Calculated properties

HSE06 on r2SCAN geometries predicts that the γ-line for a rigid shift of 1/2[1$\bar{1}$0] on the (111) plane of BeTe (F$\bar{4}$3m) (glide-set slip) (remark: not checked against measurements) has a γ$_{usf}$ with in-plane atomic positions held fixed and relaxation along the plane normal of 2739 mJ/m².

r²SCAN gives an O atom (bonded to 2 In and 1 Ga; to 2 In and 2 Ga without the defect; 2.31 Å from the defect) at an O vacancy holding two H (charge +2; as one H on metal and a hydroxyl; the missing O was bonded to 1 In and 2 Ga; nearest metals Ga at 1.8 Å, In at 2.1 Å, Ga at 2.2 Å, In at 3.3 Å and Ga at 3.6 Å) in amorphous In-Ga oxide (In:Ga = 1:2) (remark: such values missed their lab check; a learned potential made the glass; the structure isn't a minimum in HSE06) a nuclear quadrupole coupling constant C_Q of ¹⁷O of 5.14 MHz and an EFG tensor asymmetry of 0.23.

r2SCAN+rVV10 gives the reaction Si-N + NH3 → Si-NH2 + H-N of one molecule with one Si-N bond in amorphous Hf2Si2O5N2 (at one 1.78 Å bond picked for a low transition state and for a low product, with the attacked Si bonded to 3 O and 1 N, and the leaving N to 3 Si at angles of 116° and 120° to the bond) (remark: a learned potential made the glass; other bonds change too) a ZPE-corrected minus uncorrected reaction energy (both measured from the free gas and the empty glass) of 0.13 eV.

PBEsol ΔSCF on HSE06 geometries gives an O atom (bonded to 4 In at 2.13 to 2.24 Å; 7.5 Å into the bixbyite In2O3 from the interface) in a stack of amorphous Al$_2$O$_3$ film on bixbyite-phase In$_2$O$_3$(001) (remark: atoms' shifts narrowly missed their lab check; one small model of the interface) a core-level O 1s binding-energy shift (relative to the mean line inside the bixbyite In2O3) of -0.06 eV, an initial-state part of the O 1s shift (relative to the mean line inside the bixbyite In2O3) of -0.06 eV and a final-state (screening) part of the O 1s shift (relative to the mean line inside the bixbyite In2O3) of 0.00 eV.

r2SCAN+rVV10 predicts that zinc blende GaN doped with 25% Er on the cation sites (zero stress, one Ga$_{36}$Er$_{12}$N$_{48}$ special quasirandom structure (SQS)) has an average Bader charge per Ga atom of 1.61 e, an average Bader charge per Er atom of 1.90 e and an average Bader charge per N atom of -1.68 e.

RPBE//r2SCAN+rVV10 gives the reaction HfCp(NMe2)3 → Hf(C5H5)(NMe2)2* + NMe2* (HfCp(NMe2)3 = (cyclopentadienyl)tris(dimethylamido)hafnium) on Ru(0001)-(1×1)-H with H in fcc sites (cell footprint 1.01 nm²) (remark: r2SCAN+rVV10 missed its lab check on barriers; a lower path may exist; crowded by its periodic images) a transition-state energy relative to the separated reactants of 3.71 eV.

PBEsol + Boltzmann transport with a constant mean free path gives Li$_2$CuSn (F$\bar{4}$3m) (DFT-r2SCAN optimised crystal structure) (remark: not checked against measurements) a Δρ$_⊥$/ρ$_0$ (orbital, averaged over three axes, Bλ = 100 T·nm) of 0.58 %, a Δρ$_⊥$/ρ$_0$ (orbital, averaged over three axes, Bλ = 1000 T·nm) of 21 %, an orbital contribution to the longitudinal magnetoresistance at Bλ = 100 T nm, averaged over x, y and z of 0.50 % and an orbital contribution to the longitudinal magnetoresistance at Bλ = 1000 T nm, averaged over x, y and z of 16 %.

r2SCAN+rVV10 predicts that the reaction O-H* + O-SiH2(NHtBu)* → (O)2SiH2* + tBuNH2 (later ligand exchange; following O-H* + SiH2(NHtBu)2 → O-SiH2(NHtBu)* + tBuNH2; the grafted Si is bonded to one O of the surface) on a-InGaZnO$_4$ surface, OH coverage 6.9 nm⁻² (cell cross-section 1.16 nm² parallel to the surface) (remark: may be largely strain; one patch of a glass that a learned potential made; other bonds change too) has a ΔE$_{ZPE}$ of the reaction, with the products at infinite separation of 0.00 eV.